DFT results

formula	case	theory	remark	lattice constant along the shortest axis [Å]	middle value of the three lattice constants [Å]	length of the longest unit-cell vector [Å]	V$_{f}$.u. [Å3]	greatest distance of any atom from its ideal site [Å]
anatase TiO2 with 1 Gd for Ti and 1 interstitial H in 16 formula units	lowest arrangement found, stress-free, space group Pm	r2SCAN+rVV10	not checked against measurements	3.792	3.802	9.760	35.18	0.61
α-PbO2-type TiO2 with 4 Sb for Ti and 1 Ti vacancy in 12 formula units	lowest arrangement found, stress-free, space group P1	r2SCAN+rVV10	not checked against measurements; the α-PbO2-type cell's phonons weren't tested	4.590	4.956	5.590	31.79	0.22